First-principles data

Zn4B6O13 (space group I-43m) was studied in r²SCAN, where its vibrational free energy F_vib at T = 50 K equals 110 meV/atom, its vibrational free energy F_vib at T = 100 K equals 109 meV/atom, its vibrational free energy F_vib at T = 200 K equals 104 meV/atom, its vibrational free energy F_vib at T = 298 K equals 95 meV/atom, its vibrational free energy F_vib at T = 600 K equals 38 meV/atom and its vibrational free energy F_vib at T = 1000 K equals -86 meV/atom. Zn2GeF8 (space group C2/m) was studied in r²SCAN, where its vibrational free energy F_vib at T = 50 K equals 55 meV/atom, its vibrational free energy F_vib at T = 100 K equals 53 meV/atom, its vibrational free energy F_vib at T = 200 K equals 42 meV/atom, its vibrational free energy F_vib at T = 298 K equals 23 meV/atom, its vibrational free energy F_vib at T = 600 K equals -76 meV/atom and its vibrational free energy F_vib at T = 1000 K equals -263 meV/atom.